Q: What does r2SCAN+D3(BJ) give for VW3S8 [Pmm2] (at 8 GPa)?
A: The lattice constant a is 3.109 Å, the lattice constant b is 11.42 Å, the lattice constant c is 5.389 Å, the density is 7.452 g/cm³, the mean distance to the nearest neighbour is 2.355 Å and the mean distance from the V site to its 6 nearest neighbours is 2.322 Å.

Task: estimate the optB88-vdW result for Cu2Ga2SSe3 [P3m1].
Answer: formation energy -0.3 eV per atom

Q: What does DFT (PBEsol) give for TiTaC [Imma, no. 74] (+2.25% (001) biaxial strain)?
A: The volume is 13 Å³ per atom.

Task: estimate the TPSS result for GePb3C3Sn [R3m, no. 160].
Answer: density of states within about 0.2 eV of the Fermi level 0.380 states/eV per atom